DFT results

At the B3LYP-D4/C-PCM with 12 explicit outer waters level, [Ce(C2F3O2)(H2O)8]²⁺(aq) (tricapped trigonal prismatic, doublet, ligand bound by 1 carboxyl O; ligand, in any protonation state: trifluoroacetate) shows a mean cerium–carboxyl oxygen bond length of 2.588 angstrom, an average Ce–O distance to the coordinated water molecules of 2.616 angstrom, a nHB donated to outer-shell waters of 14 and a count of accepted hydrogen bonds from outer-sphere water of 5.